According to r²SCAN, an extra Rh atom in amorphous GeSe (charge +2, mean over cells' lowest sites) (remark: this method missed its lab check; a learned potential made the glass) has a nearest-neighbour distance from Rh of 2.37 Å.